Calculated properties

| Compound | Symmetry | Case | Theory | Remark | Result |
|---|---|---|---|---|---|
| the gas-phase ligand exchange Pt(CH2CHCH2)2 + SiCl(CH3)3 → Pt(CH2CHCH2)Cl + Si(CH2CHCH2)(CH3)3 | - | - | PBE0-D3(BJ)//ωB97X-D3(BJ) | not checked against measurements; part of the path wasn't followed, so the barrier may be higher | TS enthalpy at 298 K relative to separated reactants (singlet pathway, step 2 of 2) 115.2 kJ/mol |
| γ-InSe | R3m | iron at an interstitial site | r2SCAN+rVV10 | - | Q_Bader(Fe), q = +2 1.06 e; Q_Bader(Fe), q = +1 0.77 e; Q_Bader(Fe), q = 0 0.00 e |
| t-phase Hf0.5Zr0.5O2 (space group P42/nmc) with 6.25 cation% Al and 3.12 cation% W | - | no applied stress, one SQS realization with cell contents Zr15Hf14Al2WO64 | DFT (PBEsol) | the same calculation in r2SCAN+rVV10 missed its lab check; the tetragonal cell is distorted, and is tetragonal only on average | relative energy with respect to the ferroelectric Pca2_1 phase 8.1 meV per formula unit |
| OH-terminated m-ZrO2(-111) (4.5 bridging OH nm⁻²) | - | surface Zr atom (bonded to 6 O; 1.8 Å below the adsorbate-free surface's top heavy atom) beside intact adsorbed Ti(NMe2)4, coverage = 0.75/nm2 | r2SCAN ΔSCF on r2SCAN+rVV10 geometries | its lab check passed, but had no case like this; its calibration, in a metal, may not carry over; a bond of the surface opens; less sure for a transition metal in a compound | binding energy Eb of the zirconium 3d5/2 level with respect to the vacuum level of the surface without adsorbates (calibrated to one measured line) 186.23 eV |
| amorphous gallium-zinc oxide (5:1 Ga:Zn) | - | O atom (bonded to 3 Ga; 2.38 Å from the defect) at interstitial H (charge +1; as a hydroxyl; nearest metals Ga at 2.4 Å, Ga at 2.4 Å, Ga at 2.5 Å, Ga at 2.9 Å and Zn at 3.1 Å) | HSE06 on r2SCAN geometries | such values missed their lab check; a learned potential made the glass | ¹⁷O QCC (C_Q) 6.65 MHz |
| H atom in an interstitial position near the boundary between nitrided SiO2 and 4H-SiC polar faces | - | 4.7 Å into the 4H-SiC from interface 2, the C face, (000-1), of 4H-SiC against nitrided SiO2, bonded to 1 C at charge +1, bonded to 4 Si at charge -1 | HSE06 hybrid DFT | one site in one model; a metastable level; this method missed its lab check; includes rebonding | vertical transition level for charge 0 to +1 above the VBM of 4H-SiC -0.18 eV; E_relax after vertical transition (0 → +1) 2.52 eV; mass-weighted atomic displacement on charge capture or emission, ΔQ (+1/0) 1.8 amu^½ Å |
| polar orthorhombic (Pca21) HfO2 with La on 12.5% of the cation sites and compensating vacancies on 3.12% of the O sites, with the dopants filling adjacent cation planes in turn, normal to the polar phase's a axis | - | stress-free, Hf28La4O62 cell, uniform polarization reversal with the polar and spacer layers swapping roles | r2SCAN+rVV10 | - | cell volume per cation at the saddle point 35.00 Å^3; theoretical band gap (at the transition state) 4.37 eV |
| the aqueous cleavage of the Si-O bond of Si(OH)2-O in the ring Si(OH)2O(SiH2O)2 (a cluster model of strained SiO2) by H2F3⁻ | - | 3 further explicit waters, etchant at 1 mol/L, associative path | ωB97M-V/SMD//B3LYP-D4 | this method missed its lab check | electronic energy of the reactant complex relative to the isolated reactants -56.3 kJ/mol; relative electronic energy of TS1 (Si–F formation and H transfer, separated reactants set to zero) -16.1 kJ/mol; ΔEel(separated reactants → intermediate adduct) -46.5 kJ/mol; ΔE(TS2, Si–O cleavage + H transfer) vs. separated reactants -31.5 kJ/mol; electronic energy change from the isolated reactants to the product complex -69.1 kJ/mol |
| gaseous GeMe3(vinyl) | - | name: trimethyl(vinyl)germane | binary-encounter-Bethe (BEB) theory on G0W0 levels//ωB97X-D3(BJ) | not checked against measurements | total electron ionization cross section at 70 eV 18.8 Å²; total electron ionization cross section at 100 eV 18.0 Å²; total electron ionization cross section at 200 eV 13.8 Å²; total electron ionization cross section at 500 eV 7.93 Å²; total electron ionization cross section at 1000 eV 4.76 Å² |
| 4H-SiC | - | fluorine–silicon defect pair (F(i)–Si(C)), global-minimum configuration found for each charge state | HSE06 hybrid DFT | its two charges lie on unlike sites or axes; not checked against measurements | defect level E(+1/-1) − Ev, hydrostatic strain with ΔV/V₀ = -1.5% 1.574 eV; defect level E(+1/-1) − Ev, hydrostatic strain with ΔV/V₀ = +1.5% 1.542 eV; CTL (+1/-1) referenced to the valence band edge, -2% in-plane biaxial strain on (001) 1.595 eV; CTL (+1/-1) referenced to the valence band edge, +2% in-plane biaxial strain on (001) 1.348 eV; (+1/-1) charge transition level above the VBM at -1% strain under uniaxial stress along [100], most favorable defect orientation 1.511 eV; (+1/-1) charge transition level above the VBM at +1% strain under uniaxial stress along [100], most favorable defect orientation 1.504 eV |
| clean amorphous HfO2 with adsorbed O2 | - | adsorbed as the whole molecule, 0.84 per square nanometre | r2SCAN+rVV10 | not checked against measurements; one small patch, and a learned potential made the glass | adsorption energy (negative if bound) -0.39 eV |
| amorphous 2:3:1 indium-gallium-zinc oxide | - | Ga atom (bonded to 5 O; 2.61 Å from the defect) at an O vacancy (charge +2; the missing O was bonded to 1 In, 1 Ga and 1 Zn; nearest metals Zn at 2.3 Å, In at 2.4 Å, Ga at 2.6 Å, In at 3.0 Å and In at 3.2 Å) | r2SCAN meta-GGA | not checked against measurements; a learned potential made the glass; includes a lasting rearrangement of the glass; without the cell's charged background, about 0.2 eV higher per unit of positive charge; with the core hole its sign may differ | initial-state chemical shift of the Ga 1s binding energy from its mean in the defect-free film 0.41 eV; initial-state gallium 1s core-electron binding energy minus that of the same atom without the defect 0.06 eV |